According to r²SCAN+rVV10 fit to orders, mean field, Lu$_2$MnO$_2$I$_4$ (P$\bar{4}$m2, no. 115) (transition: Néel) has a mean-field Néel temperature T_N from energy mapping of 371 K.
At the r²SCAN+rVV10 level, Tl$_2$Ba$_2$Se$_3$ (R$\bar{3}$m, no. 166) (gap: HSE06, wavelength: 589, thickness: 500) shows a computed Kane energy at the minimum direct band gap of 0.84 eV.
At the r²SCAN+rVV10 level, NbIBr$_3$ (Immm, no. 71) shows a volume of 31.3 Å³ per atom.
According to r2SCAN, Co2CeP2 (P4/nmm, #129) (remark: the magnetic order is undecided) has a maximum on-site magnetic moment of 0.98 Bohr magnetons, a saturation magnetic polarisation J$_s$ of 0.00 T, an abs((N_↑ − N_↓)/(N_↑ + N_↓)) at E$_F$ of 0.0 % and a min(E$_{non}$-FM) − E$_{FM}$ of -2 meV per magnetic atom.
At the r²SCAN+U level, FeTiO(PO$_4$) (C2/m, no. 12) shows a ΔH$_f$ of -2.53 eV per atom.
According to HSEsol, BaAg$_2$Te$_2$ (I4/mmm, no. 139) has a computed minimum direct energy gap of 1.28 eV, a volumetric mass density of 7.16 g/cc and a decomposition energy ΔE$_d$ (compound minus competing phases) of 32 meV/atom.
At the r2SCAN level, thiospinel CuTi$_2$S$_4$ (Fd$\bar{3}$m, no. 227) shows a volumetric mass density of 3.84 g/cc, an atomization energy per atom of 4.94 eV per atom and a DOS at the Fermi level of 0.457 per eV per atom.
At the r²SCANh level, Zn$_2$Be$_3$Se$_5$ (C2, no. 5) shows a ΔH$_f$ of -0.93 eV per atom.